rhombohedral CN3Nb3Ti in R3m, (11-20)-oriented surface, thickness t = 4.6 Å / DFT-r2SCAN / DOS within ~0.2 eV of E_F 0.568 states/eV per atom
tetragonal Co4Ti5W in P4/mmm, (110)-oriented surface, thickness t = 8.5 Å / HISS / vacuum work function 4.5 eV
cubic MgPdRhZn in F-43m, (110)-oriented surface, thickness t = 4.3 Å / DFT-r2SCAN / surface energy per unit area 1.5 J m⁻²
orthorhombic ordered TiW0.5Mo0.5S4 in Pmm2, neutral S vacancy (next to 2 Mo and 1 Ti), 24-atom supercell, elemental reference states / HSE06+D3(BJ) (remark: doubtful: it includes the strain energy of another functional's geometry) / defect formation energy 2.7 eV
monoclinic Cd2CsPbRbSe4 in Cm / DFT-PBEsol / volume per atom 31 Å3/atom
rhombohedral Al3CoTa2 in R-3m, W incorporated on the Ta sublattice, 1/8 substitution / AM05 / DOS within ~0.4 eV of E_F 0.711 states/eV per atom
La2OS2, (010) film, about 8 Å thick (on the ordered crystal's own axes) / HISS / theoretical band gap 3.3 eV
monoclinic As4Ga3In3P2 in Pm / DFT-r2SCAN / theoretical density 5.147 g/cc / mean nearest-neighbour distance 2.469 Å / cell parameter a 7.151 Å / unit-cell parameter b 4.094 Å / c 10.09 Å / interaxial angle β in the conventional cell 90.37 degrees
tetragonal GaGe2Sb in I-42d, (110)-oriented surface, thickness t = 4.2 Å / DFT-PBEsol / surface energy per unit area 0.7 J m⁻²
tetragonal Au3Ba2GeZn4 in P-4m2 / DFT-r2SCAN / DOS within ~0.4 eV of E_F 0.434 states/eV per atom
SnTiNb2S8 in Cm / DFT-r2SCAN (remark: doubtful: it includes the strain energy of another functional's geometry) / heat of formation -1.1 eV atom⁻¹
orthorhombic MgMnSn4 in Fmmm / PBEsol+DMFT / maximum long-time d-shell magnetic moment in the paramagnetic phase 1.396 Bohr magnetons / largest instantaneous d-electron local moment 2.408 Bohr magnetons